Hg2As3Cl (C2/c) / r²SCAN+rVV10 / static dielectric constant: 20.4